When a two-dimensional crystal of TaHf2Se4Te2 (No. 12) (2 layers) is calculated with r²SCAN+D3(BJ), the density of states within about 0.2 eV of the Fermi level is 0.347 states/eV per atom. We ran HSEsol on a (010) slab of La5NiTe2 (lanthanum nickel telluride) (No. 55) (12.5 Å film) and found that its density of states within about 0.2 eV of the Fermi level is 0.746 states/eV per atom.